Crystal, Space group, System, Method, N(E) within ~0.4 eV of EF [states/eV per atom], Spin polarization near the Fermi level [%], Total spin moment per cell [Bohr magnetons], Maximum site-projected spin moment [Bohr magnetons]
Ag2CuSnSe4, I-4, "Co substituting for Cu, 1 in 4", DFT-LDA, 0.503, -3.91, 2.751, 2.049